Task: estimate the r2SCAN meta-GGA result for Y at the Hf position in ferroelectric orthorhombic hafnium oxide (net spin 1 μB at charge 0 and 0 μB at charge -1) (remark: the same atoms are lower as another defect; from an extrapolated curve; such barriers missed their lab check, and real ones can be far lower).
Answer: classical hole capture barrier at charge -1 from the configuration coordinate diagram 0.18 eV and nonradiative hole capture barrier in the Marcus approximation, charge state -1 before capture 0.20 eV